Q: What does transition-state theory on HSE06-D3(BJ)//r2SCAN+rVV10 give for the reaction RuCpEt(CO)2 → Ru(C5H5)Et(CO)* + CO (RuCpEt(CO)2 = dicarbonyl(cyclopentadienyl)(ethyl)ruthenium) on SiOCH, modeled as methylated amorphous SiO₂ with 2.8 Si-CH₃ and 1.4 OH per nm² (1.45 nm² slab cell, gas phase at 10 Pa) (remark: r2SCAN+rVV10 missed its lab check on sticking probabilities; one patch of a glass that a learned potential made; the slab may have a lower form; with estimated vibrations)?
A: The log10(net TOF / s⁻¹) at 150 °C, without competing reactions is -18.5, the log10(net TOF / s⁻¹) at 250 °C, without competing reactions is -15.3, the log10(net TOF / s⁻¹) at 350 °C, without competing reactions is -13.1 and the log10(net TOF / s⁻¹) at 450 °C, without competing reactions is -11.4.